We ran CCSD(T)//ωB97X-D3(BJ) on the metathesis reaction SiHCl3 + AlI3 → SiCl3I + AlHI2 in the gas phase (remark: not checked against measurements; its basis overbinds saddles with such heavy atoms, so the barrier is probably too low) and found that its H(TS) − H(separated reactants) at 298 K on the singlet (S = 0) surface is 94.7 kJ/mol.
When the gas-phase reaction Al(dmap)(CH3)2 → Al(CH3N(CH3)CHCH(CH3)O)(CH3) + CH4 (dmap: 1-dimethylamino-2-propoxide) is calculated with r²SCAN+rVV10//PBE0-D3(BJ) (remark: the same calculation in ωB97M-V missed its lab check on main-group barriers), the activation enthalpy at 298 K (one step) is 242.7 kJ/mol.
We ran PBE0-D3(BJ) on the gas-phase reaction Cr(hfac)3 + H2O → Cr(OH)(hfac)2 + Hhfac (hfac: hexafluoroacetylacetonato) (remark: not checked against measurements; the saddle lies below the separated products; the barrier from the reactants' complex may be much higher) and found that its ΔH‡ (298 K), one step, relative to separated reactants is 99.0 kJ/mol and its entropy change from separated reactants to the transition state of one step (298 K, 1 bar) is -136 J/(mol K).
We ran ωB97M(2)//PBE0-D3(BJ) on the gas-phase reaction Al(C2H5)2(dmap) → Al(CH3N(CH3)CHCH(CH3)O)(C2H5) + C2H6 (dmap: 1-dimethylamino-2-propoxide) (remark: the same calculation in ωB97M-V missed its lab check on main-group barriers) and found that its activation enthalpy at 298 K (one step) is 254.1 kJ/mol.
We ran r²SCAN+rVV10//PBE0-D3(BJ) on the gas-phase reaction Al(CH3CH(CH2)CH3)2(CH2CHCH2) → Al(CH3CH(CH2)CH3)(CH2CHCH2)(CH3) + CH3CHCH2 (remark: the same calculation in ωB97M-V missed its lab check on main-group barriers; a bond opens before this saddle, over an unknown barrier) and found that its activation enthalpy at 298 K (one step) is 137.5 kJ/mol.
When the gas-phase reaction HCl + cyclo[OSiH2OSiH2] → HOSiH2OSiH2Cl (second reactant: a molecular model of a siloxane ring of two Si; surface modeled: silica) is calculated with PW6B95-D3(BJ)//ωB97X-D3(BJ) (remark: not checked against measurements; part of the path wasn't followed, so the barrier may be higher), the H(TS) − H(separated reactants) at 298 K on the singlet (S = 0) surface is 33.9 kJ/mol.
When the gas-phase reaction HF + SiH(OSiH3)3 → H2 + SiF(OSiH3)3 (second reactant: a molecular model of a hydride; surface modeled: silica) is calculated with r²SCAN-D4//ωB97X-D3(BJ) (remark: not checked against measurements), the H(TS) − H(separated reactants) at 298 K on the singlet (S = 0) surface is 90.2 kJ/mol.
We ran r²SCAN-D4//ωB97X-D3(BJ) on the gas-phase protolysis Pt(MeCp)(CH3)3 + N2H4 → Pt(NH2NH)(CH3)3 + MeCpH (MeCpH: 1-methylcyclopentadiene) (remark: the same calculation in ωB97M-V missed its lab check on activation energies; the saddle lies below the separated products) and found that its H(TS) − H(separated reactants) at 298 K on the singlet (S = 0) surface is 72.5 kJ/mol.
When the gas-phase reaction BMe3 + H2S → BMe2(SH) + CH4 is calculated with r²SCAN-D4//PBE0-D3(BJ) (remark: not checked against measurements; the barrier from the reactants' complex may be much higher), the ΔH‡ (298 K), one step, relative to separated reactants is 71.3 kJ/mol.
When the gas-phase reaction of RhCl(CO)2 with CH3OH giving the oxidative-addition product RhH(CH3O)Cl(CO)2 is calculated with r²SCAN-D4//ωB97X-D3(BJ) (remark: the same calculation in ωB97M-V missed its lab check on activation energies), the H(TS) − H(separated reactants) at 298 K on the singlet (S = 0) surface is 41.2 kJ/mol.
We ran PBE0-D3(BJ)//ωB97X-D3(BJ) on the gas-phase silylation Sn(CH3)4 + SiH4 → Sn(SiH3)(CH3)3 + CH4 (remark: not checked against measurements) and found that its H(TS) − H(separated reactants) at 298 K on the singlet (S = 0) surface is 246.2 kJ/mol.
We ran RPBE//PBE0-D3(BJ) on the gas-phase reaction Al(CH3)2F → Al(CH2)F + CH4 (remark: the same calculation in ωB97M-V missed its lab check on main-group barriers) and found that its activation enthalpy at 298 K (one step) is 309.4 kJ/mol.
When the gas-phase reaction Ti(MeCp)Et3 → Ti(MeCp)HEt2 + C2H4 is calculated with CCSD(T)//PBE0-D3(BJ) (remark: not checked against measurements), the enthalpy of activation at 298 K (one step) is 125.8 kJ/mol.
When the gas-phase reaction Lu(OMe)3 → LuH(OMe)2 + HCHO is calculated with PBE0-D3(BJ) (remark: not checked against measurements; the saddle lies below the separated products), the enthalpy of activation at 298 K (one step) is 173.3 kJ/mol and the single-step entropy of the transition state relative to the reactants at 298 K and 1 bar is -19 J/(mol K).
When the metathesis reaction SiCl(CH3)3 + Al(CH3)3 → Si(CH3)4 + Al(CH3)2Cl in the gas phase is calculated with PW6B95-D3(BJ)//ωB97X-D3(BJ) (remark: not checked against measurements), the H(TS) − H(separated reactants) at 298 K on the singlet (S = 0) surface is 80.8 kJ/mol.
When the gas-phase reaction TeH(NEtMe) → Te + HNEtMe is calculated with PBE0-D3(BJ) (remark: not checked against measurements; the products need a change of spin), the enthalpy of activation at 298 K (one step) is 127.7 kJ/mol and the single-step entropy of the transition state relative to the reactants at 298 K and 1 bar is -6 J/(mol K).